First-principles data

When a 2D form of HfZr3S8 (space group No. 166) (N = 3 layers) is calculated with r²SCAN+D3(BJ), the theoretical lowest direct band-gap energy E_dir is 1.317 eV.
We ran DFT (PBEsol) on the (11-20) surface of CdZn3Te4 (space group R3m) (4.4 Å film) and found that its theoretical lowest direct band-gap energy E_dir is 2.271 eV.
We ran HISS on InGeS3 (space group P-31m) and found that its theoretical lowest direct band-gap energy E_dir is 3.182 eV and its hole conductivity effective mass (directional harmonic mean) is 1.375 m₀.
When a (001)-oriented Li3Ba2NbN4 surface (space group No. 15) (4.8 Å thin film) is calculated with HISS+SOC, the theoretical lowest direct band-gap energy E_dir is 2.263 eV.
We ran HSE12s on a (111)-oriented Tl2PtCl6 surface (space group No. 225) (5.6 Å thin film) and found that its theoretical lowest direct band-gap energy E_dir is 3.347 eV.
When Zr3TiSe8 (space group No. 166) is calculated with HISS, the theoretical lowest direct band-gap energy E_dir is 0.939 eV.
We ran DFT (PBEsol) on a (110)-oriented Cu2HgSiS2Se2 surface (space group No. 42) (8.3 Å thin film) (remark: doubtful: the gap is so narrow that the bands may be crossed or inverted) and found that its theoretical lowest direct band-gap energy E_dir is 0.215 eV.
We ran HSE06 hybrid DFT on BaPbCl4 (space group No. 123) and found that its theoretical lowest direct band-gap energy E_dir is 4.772 eV.
When a 2D form of CuAsSe2 (space group No. 62) (N = 2 layers) is calculated with HSE12s+SOC, the theoretical lowest direct band-gap energy E_dir is 0.731 eV.
When SnGe3Se3Te (space group No. 160) is calculated with HSE06 hybrid DFT, the theoretical lowest direct band-gap energy E_dir is 0.692 eV.
We ran HISS on the (010) surface of Rb2MgZn2Se4 (space group C2/m) (8.0 Å film) and found that its theoretical lowest direct band-gap energy E_dir is 2.644 eV.
When a (100)-oriented SrS3 surface (space group No. 41) (16.9 Å thin film) is calculated with HSE06 hybrid DFT, the theoretical lowest direct band-gap energy E_dir is 2.172 eV.
We ran HSEsol on the (11-20) surface of Ca3N2 (space group P-3m1) (9.6 Å film) and found that its theoretical lowest direct band-gap energy E_dir is 1.336 eV. When bulk Ca3N2 (α, anti-bixbyite, Ia-3) is measured, the band gap is 1.55 eV.
We ran HSE06 hybrid DFT on a (100)-oriented SrO2 surface (space group No. 71) (10.5 Å thin film) and found that its theoretical lowest direct band-gap energy E_dir is 3.356 eV.
We ran HSE06 hybrid DFT on a (001)-oriented Na3NbSe4 surface (space group No. 217) (11.0 Å thin film) and found that its theoretical lowest direct band-gap energy E_dir is 2.224 eV.
When Mg2CdSe2Te (space group Cmc21) is calculated with HSE06 hybrid DFT, the theoretical lowest direct band-gap energy E_dir is 2.781 eV.